GGA-PBEsol gives NiGdGe (P6₃/mmc, No. 194) a N(E) within ~0.4 eV of EF of 0.800 states/eV per atom, an electron spin polarization in an energy window around EF of -5.66 % and a maximum local spin moment of 6.790 μB.
r2SCAN meta-GGA gives MgAgCa₂ (P2₁/m, No. 11) a N(E) within ~0.4 eV of EF of 0.713 states/eV per atom.